DFT results

Within ωB97M-V/SMD//B3LYP-D4, the aqueous cleavage of the Sn-O bond of Sn(OH)3-OZn(OH)(H2O)2 (a cluster model of an oxide of In, Ga, Zn or Sn, such as IGZO or ITO) by oxalic acid (3 further explicit waters, etchant at 1 mol/L, a path on which the metal first binds the new group) (remark: this method missed its lab check; includes the metal's uptake of water; the metal may hold too few waters; forms with a further bridge, which can be much lower, were left out) is found to have a Gibbs energy of the reactant complex relative to the separated reactants (25 °C) of -130.0 kJ/mol, a Gibbs energy of the first transition state relative to the separated reactants (Sn-O forms, 25 °C) of -123.3 kJ/mol, a Gibbs energy of the first intermediate relative to the separated reactants (with the bond whole and a new group other than water on the metal, 25 °C) of -155.6 kJ/mol, a Gibbs energy of the second transition state relative to the separated reactants (Sn-O forms, 25 °C) of -133.7 kJ/mol, a Gibbs energy of the second intermediate relative to the separated reactants (with the bond whole and a new group other than water on the metal, 25 °C) of -195.6 kJ/mol and a Gibbs energy of the third transition state relative to the separated reactants (Sn-O forms, Sn-O breaks and H transfer, 25 °C) of -113.2 kJ/mol.
HF-mediated Ge–O cleavage of Ge(OH)3-OSiH3 in water (cluster model for the oxide of SiGe) (2 further explicit waters, etchant at 1 mol/L, associative path) was studied in PBE0-D3(BJ)/SMD//B3LYP-D4 (remark: this method missed its lab check), where its Gibbs energy of the reactant complex relative to the separated reactants (25 °C) equals 20.3 kJ/mol, its Gibbs energy of the first transition state relative to the separated reactants (Ge-F forms and H transfer, 25 °C) equals 36.6 kJ/mol, its Gibbs energy of the first intermediate relative to the separated reactants (adduct, 25 °C) equals 30.7 kJ/mol, its Gibbs energy of the second intermediate relative to the separated reactants (adduct, 25 °C) equals 26.2 kJ/mol, its Gibbs energy of the third transition state relative to the separated reactants (Ge-O breaks, 25 °C) equals 31.1 kJ/mol and its Gibbs energy of the product complex relative to the separated reactants (25 °C) equals 20.0 kJ/mol.
Within ωB97M-V/SMD//B3LYP-D4, the aqueous cleavage of the Si-H bond of Si-H on the dimer of a nine-atom cage cut from Si(100) and capped with H (a cluster model of silicon) by NH2O⁻ (3 further explicit waters, etchant at 1 mol/L, associative path) (remark: this method missed its lab check) is found to have a Gibbs energy of the reactant complex relative to the separated reactants (25 °C) of 22.9 kJ/mol, a Gibbs energy of the first transition state relative to the separated reactants (Si-O forms, 25 °C) of 23.3 kJ/mol, a Gibbs energy of the intermediate relative to the separated reactants (adduct, 25 °C) of 5.5 kJ/mol, a Gibbs energy of the second transition state relative to the separated reactants (Si-H breaks and H transfer, 25 °C) of 75.1 kJ/mol and a Gibbs energy of the product complex relative to the separated reactants (25 °C) of -48.4 kJ/mol.
Within r2SCAN-D4/SMD//B3LYP-D4, H3PO4-induced Ge–N bond rupture in the oxidized germanium nitride surface model GeF3-NHGe(OH)3 under aqueous conditions (3 further explicit waters, etchant at 1 mol/L, associative path) (remark: this method missed its lab check) is found to have a Gibbs energy of the reactant complex relative to the separated reactants (25 °C) of 14.9 kJ/mol, a Gibbs energy of the first intermediate relative to the separated reactants (adduct, 25 °C) of -43.8 kJ/mol, a Gibbs energy of the second transition state relative to the separated reactants (H transfer, 25 °C) of -25.4 kJ/mol, a Gibbs energy of the second intermediate relative to the separated reactants (adduct, 25 °C) of -35.4 kJ/mol, a Gibbs energy of the third intermediate relative to the separated reactants (adduct, 25 °C) of -85.5 kJ/mol and a Gibbs energy of the fourth transition state relative to the separated reactants (H transfer, 25 °C) of -88.5 kJ/mol.